Simulation summary

DFT-PBE predicts that PaUTi intermetallic in P6_3/mmc (remark: metallic, and in good metals electrons carry most of the heat) has a mean sound velocity (Debye average) of 2.80 km s⁻¹, a maximum speed of sound in any direction of 4.57 km s⁻¹, a minimum sound velocity over all directions of 2.17 km s⁻¹, a polycrystalline acoustic impedance of 58.4 MRayl and an amorphous limit of the lattice thermal conductivity at 300 K from the Cahill model of 0.65 W/mK. DFT-r2SCAN gives BeCN2 in Cmc2_1 a mean sound velocity (Debye average) of 5.53 km s⁻¹, a maximum speed of sound in any direction of 16.68 km s⁻¹, a minimum sound velocity over all directions of 1.92 km s⁻¹, a polycrystalline acoustic impedance of 30.0 MRayl and an amorphous limit of the lattice thermal conductivity at 300 K from the Cahill model of 1.85 W/mK. DFT-r2SCAN gives Eu3Be3AsP2 in P-62m (remark: metallic, and in good metals electrons carry most of the heat) a mean sound velocity (Debye average) of 3.46 km s⁻¹, a maximum speed of sound in any direction of 5.35 km s⁻¹, a minimum sound velocity over all directions of 2.78 km s⁻¹, a polycrystalline acoustic impedance of 31.0 MRayl and an amorphous limit of the lattice thermal conductivity at 300 K from the Cahill model of 0.82 W/mK. DFT-PBE predicts that Sc4Sb2O in I4/mmm (remark: metallic, and in good metals electrons carry most of the heat) has a mean sound velocity (Debye average) of 2.92 km s⁻¹, a maximum speed of sound in any direction of 5.94 km s⁻¹, a minimum sound velocity over all directions of 2.26 km s⁻¹, a polycrystalline acoustic impedance of 26.4 MRayl and an amorphous limit of the lattice thermal conductivity at 300 K from the Cahill model of 0.72 W/mK.